First-principles data

PBE gives Te_As (site 5 of 6) in Ga5Al2PAs6 in Cm (1 in every 18 substituted) (remark: doubtful: it includes the strain energy of another functional's geometry) a substitution energy of 0.80 eV.